{"compound": "non-crystalline GeS2", "system": "reaction S-S + H2O → S-OH + H-S of one molecule with one S-S bond, at one 2.06 Å bond picked as typical, with the attacked S bonded to 1 S and 1 Ge, and the leaving S to 1 S and 1 Ge at an angle of 102° to the bond, at the transition state", "method": "r²SCAN+rVV10", "remark": "a learned potential made the glass; the highest of 2 saddles", "imaginary vibrational frequency with the remaining glass atoms frozen [cm⁻¹]": 255, "attacked sulfur to leaving sulfur distance [angstrom]": 2.35, "distance from the molecule-derived O to the attacked S site [angstrom]": 1.73, "O(molecule)–H(transferred) distance [angstrom]": 2.62, "S(leaving)–H(transferred) distance [angstrom]": 1.36}